Simulation summary

Formula; Functional; Remark; Result
melt-quenched amorphous Si0.6Mg0.34Ti0.06O1.05N0.41; a learned potential; -; "dens. 2.754 g/cc; atomic number density 80.70 atoms/nm³; mean cation coordination number 4.325"
amorphous Hf70Sc18Al12 oxynitride with 50% N; r²SCAN with HSE06's shift; a learned potential made the glass; "calculated E_g (Tauc) 3.25 eV; refractive index at 633 nm 2.431"
melt-quenched amorphous Ge44S30As20Sb6; r²SCAN+rVV10; a learned potential made the glass; "dens. 4.394 g/cc; Young's modulus 44.7 GPa; mean coordination number (MCN) 3.17; average bond distance 2.437 angstrom; formation energy E_f -0.0453 eV/atom"
a-Fe69P23B8; r2SCAN meta-GGA; a learned potential made the glass; "dens. 6.853 g/cc; mean coordination number (MCN) 11.5; average bond distance 2.493 angstrom; formation energy E_f -0.118 eV/atom"
melt-quenched amorphous Se86Ge14; r²SCAN with HSE06's shift; a learned potential made the glass; refractive index at 1550 nm 2.527
melt-quenched amorphous La2O3-HfO2-ZrO2 (molar ratio 63.9:23:13.1); r2SCAN meta-GGA; a learned potential made the glass; static dielectric constant 26.3
melt-quenched amorphous SiO2-K2O-P2O5 (molar ratio 66.7:16.7:16.7); r²SCAN+rVV10; a learned potential made the glass; "dens. 2.314 g/cc; Young's modulus 36.3 GPa; mean cation coordination number 4.72; average bond distance 2.042 angstrom; formation energy E_f -2.69 eV/atom"
amorphous Ge20P10Se40Te30; r2SCAN meta-GGA; a learned potential made the glass; static dielectric constant 13.3
melt-quenched amorphous SiO2-ZnO-P2O5 (molar ratio 67.4:23.9:8.7); r²SCAN+rVV10; a learned potential made the glass; "dens. 2.670 g/cc; Young's modulus 53.1 GPa; mean cation coordination number 3.98; average bond distance 1.678 angstrom; formation energy E_f -2.62 eV/atom"
melt-quenched amorphous Se62Si33Ge5; r²SCAN+rVV10; a learned potential made the glass; "dens. 3.308 g/cc; Young's modulus 14.2 GPa; mean coordination number (MCN) 2.74; average bond distance 2.320 angstrom; formation energy E_f -0.343 eV/atom"
melt-quenched amorphous Ge20Sb30Se50; r²SCAN with HSE06's shift; a learned potential made the glass; refractive index at 1550 nm 3.608
melt-quenched amorphous C65B26N9 (density 2.812 g/cm³); r²SCAN+rVV10; a learned potential made the glass; calculated pressure 13 GPa
melt-quenched amorphous Se59Ge25Sb11Si5; r²SCAN with HSE06's shift; a learned potential made the glass; refractive index at 1550 nm 2.882
melt-quenched amorphous Te45S35Si15Ge5; r²SCAN with HSE06's shift; "a learned potential made the glass; this method failed a lab check: Tauc gap, between like materials"; calculated E_g (Tauc) 0.799 eV
melt-quenched amorphous S50Ge39Si11; r2SCAN meta-GGA; a learned potential made the glass; static dielectric constant 12.9
melt-quenched amorphous SiO2-Al2O3-B2O3 (molar ratio 68.4:20.4:11.2); r2SCAN meta-GGA; a learned potential made the glass; static dielectric constant 4.68
melt-quenched amorphous SiO2-Al2O3 (molar ratio 87.6:12.4); r²SCAN+rVV10; a learned potential made the glass; "dens. 2.358 g/cc; Young's modulus 78.6 GPa; mean cation coordination number 4.01; average bond distance 1.648 angstrom; formation energy E_f -3.00 eV/atom"
melt-quenched amorphous ZnO-GeO2 (molar ratio 77:23); r²SCAN with HSE06's shift; a learned potential made the glass; refractive index at 633 nm 1.955
melt-quenched amorphous Te55Ge40Se5; r²SCAN+rVV10; a learned potential made the glass; "dens. 5.405 g/cc; Young's modulus 25.7 GPa; mean coordination number (MCN) 2.83; average bond distance 2.672 angstrom; formation energy E_f 0.0381 eV/atom"
melt-quenched amorphous Se79Ge21; r²SCAN with HSE06's shift; a learned potential made the glass; refractive index at 1550 nm 2.457
amorphous Al56Mg24Si20 oxide; r²SCAN with HSE06's shift; a learned potential made the glass; "calculated E_g (Tauc) 5.47 eV; refractive index at 633 nm 1.639"
melt-quenched amorphous SiO2-La2O3 (molar ratio 86.4:13.6); r²SCAN+rVV10; a learned potential made the glass; "dens. 3.350 g/cc; Young's modulus 64.7 GPa; mean cation coordination number 4.59; average bond distance 1.919 angstrom; formation energy E_f -3.16 eV/atom"
melt-quenched amorphous La2O3-Nb2O5-Y2O3 (molar ratio 54:36:10); r2SCAN meta-GGA; a learned potential made the glass; static dielectric constant 24.1
amorphous Si52H48 at 2.115 g/cm³; r²SCAN+rVV10; a learned potential made the glass; "Young's modulus 79.1 GPa; mean coordination number (MCN) 4.00; average bond distance 2.305 angstrom; formation energy E_f 0.222 eV/atom; calculated pressure 7.9 GPa"